{"compound": "SbTeI", "space_group": "C2/m", "system": "sulfur at the tellurium position, 1-in-12 replacement", "method": "DFT (LDA)", "remark": "doubtful: it includes the strain energy of another functional's geometry", "energy of substitution [eV]": -0.4}
{"compound": "phi-AgIn2", "space_group": "I4/mcm", "system": "Lu substituting for In, 1 in 16", "method": "MS1", "remark": "doubtful: it includes the strain energy of another functional's geometry", "energy of substitution [eV]": -1.0}
{"compound": "zircon-type VScO₄", "space_group": "I4₁/amd", "system": "selenium at the oxygen position, 1-in-24 replacement", "method": "r2SCAN+rVV10", "energy of substitution [eV]": 5.1}
{"compound": "Bi₂CdRa₂", "space_group": "C2/c", "system": "indium at the cadmium position, 1-in-6 replacement", "method": "DFT-PBEsol", "energy of substitution [eV]": 0.3}
{"compound": "ordered GaSe₀.₅S₀.₅", "space_group": "R3m", "system": "antimony at the sulfur position, 1-in-7 replacement", "method": "r2SCAN+rVV10", "remark": "doubtful: it includes the strain energy of another functional's geometry", "energy of substitution [eV]": 2.2}
{"compound": "SiN2", "space_group": "Pa-3", "system": "Ge substituting for Si, 1 in 8", "method": "DFT (LDA)", "remark": "doubtful: it includes the strain energy of another functional's geometry", "energy of substitution [eV]": 2.5}
{"compound": "β-MoMgO₄", "system": "tin at the molybdenum position (site 2 of 2), 1-in-4 replacement", "method": "DFT-HSE06", "remark": "doubtful: it includes the strain energy of another functional's geometry", "energy of substitution [eV]": 7.6}
{"compound": "beta-AlNi", "system": "tungsten at the aluminum position, 1-in-16 replacement", "method": "DFT-r2SCAN", "energy of substitution [eV]": 2.5}
{"compound": "BiRh₃Mg₃", "space_group": "R3̄m", "system": "arsenic at the bismuth position, 1-in-4 replacement", "method": "DFT-r2SCAN", "energy of substitution [eV]": -0.8}
{"compound": "Pd₅PtGeSi₂", "space_group": "Amm2", "system": "cadmium at the palladium position (site 3 of 3), 1-in-20 replacement", "method": "DFT-r2SCAN", "energy of substitution [eV]": 1.1}
{"compound": "ordered In₀.₆Al₀.₄P", "space_group": "Cm", "system": "lead at the aluminum position (site 1 of 2), 1-in-6 replacement", "method": "DFT-PBEsol", "energy of substitution [eV]": 1.8}
{"compound": "PtV₇", "space_group": "I4/mmm", "system": "niobium at the vanadium position (next to 4 Pt and 10 V), 1-in-28 replacement", "method": "DFT-PBEsol", "energy of substitution [eV]": 0.1}